Calculated properties

Crystal  Symmetry  Case  Method  Remark  Result
CrAl4  No. 87  (100)-oriented surface, 9.7 Å film  HSE06  doubtful: it includes the strain energy of another functional's geometry  specific surface energy 0.96 J/m^2
MgScIr4Ga2  P4/mmm  neutral Mg vacancy, 32-atom cell  HISS  -  D(E) averaged from about 0.4 eV below to about 0.4 eV above EF 0.208 states/eV per atom
Heusler MnCo2Ge  -  Ti substitutional on Ge, 1 in 8  PBEsol  -  cell parameter a 5.667 Å; average nearest-neighbor distance at the 8-coordinate dopant site 2.456 Å; relative change in volume per atom 0.732 %
FePd2O6  -  Co substituting for Pd in a sheet, 1 in 8  LDA  -  vacuum work function 7.34 eV